We ran rev-vdW-DF2 on a neutral missing sulfur atom (site 1 of 4) in trigonal GeSb4S7 [No. 164] (cell size N_atoms = 36) and found that its average outward breathing displacement of the defect's nearest neighbours is -0.158 Å and its largest host-atom relaxation distance is 0.334 Å. We ran r²SCAN on a neutral Ge vacancy in Ti2Mn2Ir2AlGe [P-4m2] (32-atom cell) and found that its average outward breathing displacement of the defect's nearest neighbours is -0.106 Å and its largest host-atom relaxation distance is 0.162 Å. We ran r²SCAN on a neutral rhodium-on-germanium antisite (4-fold site) in tetragonal La2Rh4ZnGe3 [No. 115] (cell size N_atoms = 30) and found that its average outward breathing displacement of the defect's nearest neighbours is 0.094 Å and its largest host-atom relaxation distance is 0.182 Å. We ran r²SCAN on a neutral missing antimony atom (site 3 of 3) in tetragonal Ba2Rh3PdSb4 [No. 115] (cell size N_atoms = 30) and found that its average outward breathing displacement of the defect's nearest neighbours is 0.407 Å and its largest host-atom relaxation distance is 0.526 Å. We ran r²SCAN on a neutral missing platinum atom (6-fold site) in monoclinic Sr3Pt7Au2 [No. 12] (cell size N_atoms = 36) and found that its average outward breathing displacement of the defect's nearest neighbours is 0.033 Å and its largest host-atom relaxation distance is 0.079 Å. We ran r²SCAN on a neutral missing aluminum atom (site 2 of 8) in monoclinic Al8N7P [No. 8] (cell size N_atoms = 32) and found that its average outward breathing displacement of the defect's nearest neighbours is -0.156 Å and its largest host-atom relaxation distance is 1.855 Å. We ran r²SCAN on a neutral La vacancy in NaLa2FeO6 [R-3] (30-atom cell) and found that its average outward breathing displacement of the defect's nearest neighbours is 0.117 Å and its largest host-atom relaxation distance is 0.174 Å. We ran r²SCAN on a neutral missing nitrogen atom (site 3 of 4) in orthorhombic TaW3N4 [No. 25] (cell size N_atoms = 32) and found that its average outward breathing displacement of the defect's nearest neighbours is -0.017 Å and its largest host-atom relaxation distance is 0.039 Å.